Simulation summary

| crystal | symmetry | system | measured | functional | remark | result |
|---|---|---|---|---|---|---|
| NaTaN2 | I-42d | - | - | DFT (r2SCAN) | - | heat of formation -1.1 eV atom⁻¹ |
| Cu24As7S32I | Cm | - | - | r2SCANh | - | magnetic moment 0.0 μB per atom |
| Zn2AsI | I-42d | Li on Zn's site | - | the study of a defect (r2SCAN+rVV10, against HSE06's band edges, with one trapped carrier's self-interaction removed) | - | E_form (mid-gap Fermi level, growth conditions favoring the defect) 1.12 eV |
| BaMg2Sb2 | P-3m1 | - | density 4.47 g/cm³ (Al2CaSi2 type, X-ray density) | r2SCAN+rVV10 | - | crystallographic density Dx 4.44 g/cm^3; energy relative to competing phases -112 meV/atom; cohesion energy 3.25 eV atom⁻¹ |
| La2MgHfO6 | P2_1/c | - | - | DFT (r2SCAN) | - | shear modulus G 80 GPa; elastic modulus 205 GPa |
| paramontroseite VO2 | Pnma | - | V2O4 (P21/c): formation enthalpy -1427.2 kJ/mol (single crystal, 298.15 K, combustion calorimetry) | DFT (r2SCAN) | - | heat of formation -2.6 eV atom⁻¹ |
| La2Bi4O8Te | P4/mmm | - | - | r2SCAN+rVV10 | - | crystallographic density Dx 7.46 g/cm^3; energy relative to competing phases 24 meV/atom; cohesion energy 4.98 eV atom⁻¹ |
| TaPt9In2 | P-3m1 | - | - | DFT (r2SCAN) | - | volume 16 A^3/atom |
| CuMg4O5 | C2/m | (10-2) face | - | r2SCAN+U | - | ionization potential 5.0 eV |
| MgAu2 | I4/mmm | - | - | DFT (r2SCAN) | - | crystallographic density Dx 13.17 g/cm^3; energy relative to competing phases 8 meV/atom; cohesion energy 3.32 eV atom⁻¹; N(EF) 0.29 per eV per atom |
| Mg2Sc2Zr6C3N7 | Cmmm | dilute solid solution of copper | - | DFT (r2SCAN) | - | Cu solution energy E_sol 3.44 eV; ΔH_sol(Cu) at saturation 3.58 eV; V(cell with one Cu solute) − V(pristine cell) 0.6 Å^3 |
| LiAlSiTe2Se2 | C2 | - | - | hybrid DFT (HSE06) | - | theoretical lowest direct bandgap 2.77 eV; theoretical band-gap energy (incl. SOC) 2.59 eV |
| SrCu3O4 | Pm-3n | - | - | r2SCAN+U | - | heat of formation -1.3 eV atom⁻¹ |
| TcPt4 | P6_3/mmc | no spin | - | DFT (r2SCAN) | - | crystallographic density Dx 19.38 g/cm^3; cohesion energy 5.89 eV atom⁻¹; N(EF) 1.174 per eV per atom |
| Ba5Sb2O2 | Cmmm | - | - | DFT (r2SCAN) | - | heat of formation -2.0 eV atom⁻¹ |
| CsAgSn | P4/nmm | - | - | r2SCAN+rVV10 | - | crystallographic density Dx 5.66 g/cm^3; energy relative to competing phases 203 meV/atom; cohesion energy 2.56 eV atom⁻¹; N(EF) 0.80 per eV per atom |
| Lu2O2Te | Amm2 | - | - | DFT (PBEsol) | - | heat of formation -2.9 eV atom⁻¹ |
| Cs10Ag5MnTa4Te20 | Fddd | - | - | r2SCAN+rVV10 | the magnetic order is undecided | maximum magnetic moment on an individual atom 3.08 Bohr magnetons; μ_0M_s 0.01 T; energy of the lowest non-ferromagnetic order relative to the ferromagnetic state 0.0 meV per magnetic atom |
| FeV3N4 | P6_3/mmc | (11-22) face | - | DFT (r2SCAN) | - | electron work function 4.0 eV |
| Ti5Re3Cd2 | P4mm | - | - | r2SCAN+rVV10 | the magnetic order is undecided | magnetic moment 0.1 μB per atom |
| Cs5HI4 | P4/m | - | - | r2SCAN+rVV10 | - | crystallographic density Dx 4.44 g/cm^3; energy relative to competing phases 38 meV/atom; cohesion energy 2.65 eV atom⁻¹ |
| hexagonal epsilon-NbN | - | - | NbN (phase not stated): cohesive energy 347 kcal/mol, or 7.52 eV per atom; NbN (δ, cubic, B1 (rock-salt), Fm-3m): density 8.47 g/cm³ (calculated from X-ray lattice constants) | DFT (r2SCAN) | - | crystallographic density Dx 8.17 g/cm^3; energy relative to competing phases 246 meV/atom; cohesion energy 6.70 eV atom⁻¹; N(EF) 0.65 per eV per atom |
| Bi3AlO6 | Cc | - | - | r2SCANh | - | volume 15 A^3/atom |
| Mn3Fe2Ge3 | P6_3/mcm | - | - | DFT (r2SCAN) | - | incompressibility 113 GPa |